{"compound": "ordered GeSe0.5Te0.5", "space_group": "Pmc2_1, No. 26", "method": "LDA", "hole mass (harmonic mean over directions) [m_e]": 0.413}
{"compound": "In2Au2Pd3", "space_group": "R-3m, No. 166", "system": "neutral In vacancy, supercell size: 28 atoms", "method": "PBEsol", "density of states within about 0.4 eV of the Fermi level [states/eV per atom]": 0.399}
{"compound": "Sb6Se4Te5", "space_group": "P-1, No. 2", "system": "neutral interstitial H, 30-atom simulation cell, with respect to the elemental phases", "method": "SevenNet-l3i5+D3(BJ) (machine-learned potential)", "formation energy [eV]": 0.35}
{"compound": "Nb3Se4", "space_group": "P63/m", "system": "(0001) surface, 3.4 Å film", "method": "r2SCAN", "density of states within about 0.2 eV of the Fermi level [states/eV per atom]": 0.818}